Simulation summary

Calculations on Ba2Sr2Ta2O9 (barium strontium tantalum oxide) in No. 164 with r2SCANh yield a calculated electronic band gap of 4.86 eV. With r2SCAN+rVV10, we obtain for TlAuF6 in P41212 a calculated electronic band gap of 2.25 eV. With DD-RSH-CAM with spin-orbit coupling, we obtain for IPSr2 in No. 166 a calculated electronic band gap of 2.76 eV. Measurements on PbSnS2 (Pnma) find an optical gap of 1.05 eV. With HSE06 with spin-orbit coupling, we obtain for PbSnS2 (lead tin sulfide) in No. 8 a calculated electronic band gap of 1.02 eV.